First-principles data

Sc4Ir7Si6 in Im-3m, No. 229, neutral N interstitial, 34-atom cell by r²SCAN -> largest displacement magnitude among host-lattice atoms 0.263 Å
MoAs (molybdenum monoarsenide) in P6_3/mmc, No. 194, neutral As self-interstitial, 32-atom cell by GGA-PBEsol -> largest displacement magnitude among host-lattice atoms 0.769 Å
wurtzite AlAs in P63mc, neutral Al interstitial, 36-atom cell by GGA-PBEsol (remark: doubtful: the result may have an error that comes from the set-up or the analysis) -> largest displacement magnitude among host-lattice atoms 2.949 Å
Si4CGe3 in Amm2, No. 38, neutral C antisite on the Si site (next to 2 C), 32-atom cell by GGA-PBEsol -> largest displacement magnitude among host-lattice atoms 0.566 Å
In2Al3Sb5 in Cm, No. 8, neutral In self-interstitial, 30-atom cell by GGA-PBE -> largest displacement magnitude among host-lattice atoms 0.315 Å
Si3Ge7 in R3m, No. 160, neutral Si self-interstitial, 40-atom cell by GGA-PBEsol -> largest displacement magnitude among host-lattice atoms 1.533 Å
Ca6SnGeO2 in Fm-3m, neutral Sn interstitial, 30-atom cell by GGA-PBEsol -> largest displacement magnitude among host-lattice atoms 1.866 Å
Cs2Rb2Cl3Br in Pmm2, No. 25, neutral Li interstitial, under +0.8% of biaxial strain in the (100) plane ({110} on the underlying tetragonal axes), 32-atom cell by GGA-PBE -> largest displacement magnitude among host-lattice atoms 1.091 Å
InGa3N2As2 in Amm2, No. 38, neutral Ga vacancy (site 1 of 2), 32-atom cell by LDA -> largest displacement magnitude among host-lattice atoms 0.429 Å
Au (gold) in Fm-3m, No. 225, neutral Au self-interstitial, 27-atom cell by GGA-PBE -> largest displacement magnitude among host-lattice atoms 0.417 Å
W3MoO12 in P4, neutral H interstitial, 32-atom cell by GGA-PBEsol -> largest displacement magnitude among host-lattice atoms 0.164 Å
Hf3Ge3N8 in R3, No. 146, neutral N self-interstitial, 28-atom cell by GGA-PBEsol -> largest displacement magnitude among host-lattice atoms 0.458 Å
PtZn2 in Fm-3m, No. 225, neutral H interstitial, 24-atom cell by GGA-PBE -> largest displacement magnitude among host-lattice atoms 0.358 Å
GeSi2N4 in Cc, No. 9, neutral Cu interstitial, 28-atom cell by GGA-PBE -> largest displacement magnitude among host-lattice atoms 0.543 Å
GeC3Si6 in Cm, No. 8, neutral Si vacancy (site 6 of 6), 30-atom cell by GGA-PBEsol -> largest displacement magnitude among host-lattice atoms 0.417 Å
GaB2As3 in P3m1, No. 156, neutral H interstitial, 24-atom cell by GGA-PBEsol -> largest displacement magnitude among host-lattice atoms 0.423 Å
Pb3Ti2SnO9 in P4mm, No. 99, neutral H interstitial, 30-atom cell by r²SCAN -> largest displacement magnitude among host-lattice atoms 0.122 Å
Sc3InN4 in I4/mmm, neutral N interstitial, 32-atom cell by GGA-PBE -> largest displacement magnitude among host-lattice atoms 0.602 Å
Ta2Nb3N5 in P-6m2, No. 187, neutral B interstitial, 40-atom cell by GGA-PBEsol -> largest displacement magnitude among host-lattice atoms 0.084 Å
fcc magnesium, neutral N interstitial, 27-atom cell by GGA-PBEsol -> largest displacement magnitude among host-lattice atoms 0.071 Å
GeSiO4 in P21, neutral Li interstitial, 24-atom cell by GGA-PBEsol -> largest displacement magnitude among host-lattice atoms 0.316 Å
Al5GaNP2As3 in Cm, No. 8, neutral Ga self-interstitial, 36-atom cell by r²SCAN -> largest displacement magnitude among host-lattice atoms 0.751 Å
Ti4C3N in Pm-3m, No. 221, neutral C self-interstitial, 32-atom cell by GGA-PBEsol -> largest displacement magnitude among host-lattice atoms 0.421 Å
B2 RuAl in Pm-3m, neutral H interstitial, 32-atom cell by GGA-PBEsol -> largest displacement magnitude among host-lattice atoms 0.111 Å